DFT results

With PBEsol, we obtain for Al2BrLiSe3 (space group Cm) a largest longitudinal piezoelectric stress coefficient e of 0.14 C/m², a largest longitudinal piezoelectric strain coefficient d of 5.8 pC/N, a largest longitudinal piezoelectric voltage coefficient g of 97.5 mV m/N, a largest piezoelectric shear coefficient of any cut of 11.4 pC/N, a hydrostatic piezoelectric coefficient of 3.9 pC/N and a largest coupling k² of a plate's longitudinal thickness vibration of 0.8 %.
Calculations on Y2CuSi3 (space group P6/mmm) with r²SCAN, from the optical spectrum yield a plasma energy of the free electrons of 3.42 eV.
Calculations on rhombohedral ZnIn2S4 (space group R3m) with r2SCAN yield a holes' distance to the next band at their edge of 0.00 eV, an electrons' least distance to the next band, among the states near their edge of 1.42 eV and a holes' least distance to the next band, among the states near their edge of 0.00 eV.
With r²SCAN+rVV10, we obtain for Ag3BH4Rb2 (space group P3) a formation energy of -0.21 eV/atom.
Calculations on N2ZnZr (space group P63/mmc) with PBEsol, at 300 K with vibrations yield a volume at 300 K with vibrations by PBEsol of 13.99 Å³ per atom.
With r2SCAN, we obtain for AgNaSb (space group P4/nmm) a formation energy of -0.27 eV/atom.
With r2SCAN, we obtain for YCoSn (space group Pnma) a magnetisation of 0.00 T, a size of the spin polarisation at Fermi level of 0.0 % and a lead of parallel spins over the best other order of -55 meV per magnetic atom.
With r2SCAN, we obtain for GeLaPd (space group I41md) a volume of 23.2 Å³/atom.
With r2SCAN, we obtain for Hf3N2O (space group R-3m) a magnetic moment of 0.00 μB/atom.
Calculations on BaMgSe2 (space group Cmc21) with r²SCAN+rVV10 yield a density of 4.52 g/cm³ and a cohesive energy of 4.28 eV/atom.
With r2SCAN, we obtain for H3Mo2 (space group P-4m2) a calculated band gap of 0.00 eV.
Calculations on Li2Nd2O10Ti3 (space group P21/c) with r2SCAN (remark: without LO-TO splitting) yield a highest zone-center phonon of 865 cm-1.
With r²SCAN+rVV10, we obtain for BrClS3 (space group Pc) a magnetic moment of 0.00 μB/atom.
Calculations on SrAg2Sb2 (space group I4/mmm) with r2SCAN yield a magnetic moment of 0.00 μB/atom.
With HSE06, we obtain for As2Ba2Cd (space group Cmc21) a calculated least direct gap of 1.07 eV.
Calculations on SbSCl (space group Pnma) with HSE06+D3 yield a volume of 23.9 Å³/atom.
Calculations on La2O2Te (space group I4/mmm) with r²SCAN, averaged at 300 K yield a mean hole mass of 0.58 mₑ.
Calculations on Ac2Ge3O9 (space group I23) with r2SCAN yield a largest coupling of a longitudinal thickness vibration of 2.8 %, a largest longitudinal piezoelectric strain coefficient of 6.3 pC/N, a largest longitudinal piezoelectric stress coefficient of 0.86 C/m², a largest transverse coefficient e31,f of a clamped film of 0.85 C/m², a largest longitudinal piezoelectric voltage coefficient of 48.4 mV m/N and a largest harvesting figure e31,f²/ε of 5.8 GPa.
Calculations on ScOBr (space group Pmmn) with r2SCAN yield an electrons' least distance to the next band, among the states near their edge of 0.29 eV, a holes' least distance to the next band, among the states near their edge of 0.00 eV, a mean mass of the heavier carrier in r2SCAN of 1.78 mₑ and a ratio of the heavier carrier's mean mass to the lighter one's in r2SCAN of 1.05.
Calculations on LiMo2O8Sc (space group P-3m1) with r2SCAN yield an electronic permittivity of 3.59, a lowest optical vibration at Γ of -35 cm⁻¹ and a highest vibration at Γ, with the longitudinal shift of 1019 cm⁻¹.
With r2SCAN, we obtain for CsF4La (space group P4/mmm) a formation energy of -3.96 eV/atom.
Calculations on BRu3Ta (space group Pm-3m) with r2SCAN yield a formation energy of -0.34 eV/atom.
Calculations on hexagonal BaBr2 (space group P-62m) (temperature: 300) with Boltzmann equation in r²SCAN+rVV10 yield a mean lattice thermal conductivity in r2SCAN with dispersion forces at 300 K of 0.60 W/(m K), a lattice thermal conductivity in its worst direction at 300 K by the Boltzmann equation in r2SCAN of 0.55 W/(m K), a ratio of the best direction's lattice thermal conductivity to the worst's at 300 K by the Boltzmann equation in r2SCAN of 1.29, a mean width of the phonons, as a share of their frequency, at 300 K by the Boltzmann equation in r2SCAN of 5.4 % and a share of the lattice thermal conductivity that is tunnelling between modes at 300 K by the Boltzmann equation in r2SCAN of 27 %.
With linear response in PBEsol, we obtain for ReTe2Zr6 (space group P-62m) an electron-phonon coupling λ of 0.86.